When a slab model of the monoclinic HfO2 (-111) surface (P21/c, free-standing, 3 cation layers) (44 Å² surface cell, 4 × (one O swapped for 2 F) on each of the top and bottom faces) is calculated with r2SCAN+rVV10 (remark: not checked against measurements), the mean cation Bader charge in cation layer 1 (counted from the surface, mean of both faces) is 2.73 e and the mean cation Bader charge in cation layer 2 (counted from the surface, mean of both faces) is 2.66 e. We ran r2SCAN+rVV10 on anatase TiO2 co-doped with 2 Al and 1 Mo on Ti sites per 8 formula units (lowest-energy arrangement identified, unstressed, Cm, a ≤ b in the ideal anatase setting) (remark: not checked against measurements) and found that its lattice constant a is 3.738 Å, its lattice constant b is 3.751 Å, its lattice constant c is 9.442 Å, its volume per formula unit is 33.09 Å³ and its largest deviation of a cell angle from 90° is 0.1 degrees. When missing oxygen atom in amorphous In-Ga-Zn oxide with In, Ga and Zn in the atomic ratio 2:1:2 (simulation cell of 161 atoms, sample ID 2) is calculated with HSE06 (relaxed in HSE06) + transition-state theory with r2SCAN prefactors (remark: a learned potential made the glass; not checked against measurements), the log10 of the defect's diffusivity in cm²/s (at 100 °C, Fermi level at the conduction band minimum, with trapping at charge 0) is -19.6, the log10 of the defect's diffusivity in cm²/s (at 200 °C, Fermi level at the conduction band minimum, with trapping at charge 0) is -15.7, the log10 of the defect's diffusivity in cm²/s (at 300 °C, Fermi level at the conduction band minimum, with trapping at charge 0) is -13.2 and the log10 of the defect's diffusivity in cm²/s (at 400 °C, Fermi level at the conduction band minimum, with trapping at charge 0) is -11.4. We ran r2SCAN-D4//ωB97X-D3(BJ) on electron attachment to an isolated Ti(SH)4 molecule with dissociation into neutral Ti(SH)3 and the SH⁻ anion (remark: not checked against measurements) and found that its thermochemical threshold energy at 0 K is 1.05 eV. When β-brass (CuZn) (r2SCAN lattice parameters and atomic positions) is calculated with GGA-PBEsol, the product ρλ of resistivity and mean free path (constant mean free path) is 7.08 ×10⁻¹⁶ Ω m². When the reaction [C6H6N]* + MoCl5 → Cl* + [C6H6N]MoCl4 at a full inhibitor layer of aniline (bound by aniline + OH* → C6H6N* + H2O; 2.7 per nm²), less one molecule per cell, on amorphous MoO3 with 4.1 OH/nm² (model of the native oxide on Mo) (1.46 nm² periodic slab model) is calculated with rev-vdW-DF2//r2SCAN+rVV10 (remark: not checked against measurements; one patch of a glass that a learned potential made), the reaction energy (from the separated reactants to the separated products) is -0.03 eV. We ran transition-state theory on optB88-vdW//r2SCAN+rVV10 on the reaction PhSH → SPh* + H* (by S-H scission, on the surface's metal atoms; PhSH = benzenethiol) on pristine (100) surface of TiN (supercell area 1.16 nm², p_gas = 10 Pa) (remark: r2SCAN+rVV10 missed its lab check on sticking probabilities; a structure isn't fully relaxed; assumes that the H is carried off; with estimated vibrations) and found that its log10 of the net rate per site in s⁻¹, ignoring competing reactions (150 °C) is 4.4, its log10 of the net rate per site in s⁻¹, ignoring competing reactions (250 °C) is 4.3, its log10 of the net rate per site in s⁻¹, ignoring competing reactions (350 °C) is 4.3 and its log10 of the net rate per site in s⁻¹, ignoring competing reactions (450 °C) is 4.2. We ran HISS on self-trapped holes (a peroxide at charge +2) in amorphous InGaZnO4 (on atoms within a few Å of an O site at the top of the valence band, originally bonded to Zn at 1.91 Å, In at 2.04 Å, In at 2.10 Å, Fermi level at the conduction band minimum, against the perfect film) (remark: a learned potential made the glass; not checked against measurements, and a related check on crystals missed; a single hole may be bound too weakly; one site in one model) and found that its formation energy (charge +1) is 2.39 eV. We ran HSE on As on O's site in ZrO2 (P42/nmc) (with the pure elements as reservoirs) (remark: an unsure finite-size correction; not checked against measurements) and found that its formation energy with Fermi level in mid gap is 5.55 eV, its most stable charge with Fermi level in mid gap is 7 e and its formation energy with Fermi level at valence band top (charge +7) is -14.53 eV. When a surface Mg atom (bonded to 5 O, and to W of the adsorbate; level with the adsorbate-free surface's top heavy atom) beside intact adsorbed W(CO)6 on bare MgO(100) (coverage 0.71 per nm²) is calculated with HSE06 ΔSCF on r2SCAN+rVV10 geometries (remark: its lab check passed, but had no case like this; its calibration, in a metal, may not carry over), the core-level Mg 2p3/2 binding energy (from the vacuum level of the adsorbate-free surface, calibrated to one measured line) is 53.80 eV. We ran rev-vdW-DF2 on AlH(CH3)Cl* → AlHCl* + CH3* on Al-terminated γ-TiAl(110) (remark: this method missed its lab check) and found that its activation barrier from the adsorbed reactant is 0.48 eV and its energy of the transition state relative to the gas-phase reactant is -1.30 eV. When the gas-phase reaction Hf(OEt)4 + HF → HfF(OEt)3 + EtOH is calculated with transition-state theory on CCSD(T)//PBE0-D3(BJ) (remark: not checked against measurements; the reactants first form a complex; the barrier from the reactants' complex may be much higher), the log10 of the rate per molecule in s⁻¹ under 100 Pa of the co-reactant (200 °C) is 5.6, the log10 of the rate per molecule in s⁻¹ under 100 Pa of the co-reactant (300 °C) is 4.9 and the log10 of the rate per molecule in s⁻¹ under 100 Pa of the co-reactant (400 °C) is 4.4. When the tetragonal (P42/nmc) phase of HfO2 doped with Ba on 6.25% of cation sites, with 3.12% of the O sites vacant for charge compensation (no applied stress, one SQS realization with cell contents Hf30Ba2O62) is calculated with r2SCAN+rVV10 (remark: the tetragonal cell is distorted, and is tetragonal only on average), the effective coordination number of Ba is 7.4, the mean bond length of Ba is 2.610 Å, the effective coordination number of Hf is 6.6, the mean bond length of Hf is 2.134 Å, the effective coordination number of O is 3.3 and the mean bond length of O is 2.139 Å. We ran BEEF-vdW on rev-vdW-DF2 geometries on an ordered monolayer of the phosphonic acid C6H7O3P (R-PO(OH)2 → RPO3* + H2, R = phenyl) on Co(0001) (clean surface) (packing density 3.81 molecules/nm², 2 per supercell) (remark: not checked against measurements) and found that its reaction energy per molecule (from the uncoated surface and the gas, negative if favourable) is -1.09 eV and its work function of the uncoated surface is 5.14 eV. We ran a collision-limit estimate on PBE0-D3(BJ) on the gas-phase reaction Cu(OAc)2 → Cu(OAc) + OAc (remark: not checked against measurements) and found that its log10 of an upper bound on the high-pressure rate constant in s⁻¹ (200 °C) is -18.7, its log10 of an upper bound on the high-pressure rate constant in s⁻¹ (300 °C) is -12.0 and its log10 of an upper bound on the high-pressure rate constant in s⁻¹ (400 °C) is -7.2. When the decomposition of the PO adsorbate to O and P adatoms on ruthenium (10-15) is calculated with rev-vdW-DF2 (remark: not checked against measurements), the reaction energy (each species adsorbed separately) is -0.97 eV.